compound  symmetry  system  experimental value  theory  remark  effective mass of electrons [mₑ]
CsKPb2Cl6  P4/mmm  -  -  PBE  -  0.27
rock-salt magnesium sulphide  Fm-3m, No. 225  -  -  PBEsol  -  0.34
GeSi4C5  R3m, No. 160  keeping the SnSi4C5 lattice  -  PBEsol  -  0.38
TiZrSrBaO6  P4/nmm, No. 129  -  -  PBEsol  -  0.58
Ti2CaSrO6  I-42m, No. 121  biaxially strained by -2.4% in the (001) plane  -  PBEsol  doubtful  0.89
willemite-II Si3N4  I-43d  +1% biaxial strain in the (001) plane  Si3N4 (amorphous): electron mass = 0.5 m_e (film, approximate value)  GFN1-xTB (tight binding)  -  0.75
hafnium titanate (HfTiO4)  C2/m, No. 12  -  -  r2SCAN  -  3.21
Ag3RbO2  P-3m1, No. 164  -  -  PBE  -  1.56
Nb2BiCuO6  Pmm2, No. 25  -  -  PBEsol  doubtful: the gap is so narrow that the bands may be inverted  0.40
BaSrHf2O6  P4/mmm  -  -  LDA  -  0.45
Ge2SSe  Amm2, No. 38  -  -  revPBE  -  0.23
TiZrHf2O8  P2/m, No. 10  uniaxially strained by +0.5% along [001]  -  WC  -  1.45
Sn3GeSi2N8  Pm, No. 6  -  -  PBE  -  0.24
Cu2SrO2  I41/amd  -  -  PBE  -  1.25
CdSnO2  P4mm, No. 99  -  -  PBE+D3(BJ)  -  0.37
KRbO  P4/nmm, No. 129  -  -  revPBE+D3(BJ)  -  0.40